DFT results

Sc₂ZnPb [#123], uniaxial [100] strain of +4.5%, laterally clamped
functional: PBEsol
calculated bandgap energy: 0.00 eV

Sc₂In [#194], biaxial ε∥ = +1%, (11-20) plane
functional: PBEsol
lattice strain Δd/d0 of the (11-20) planes: -0.720 %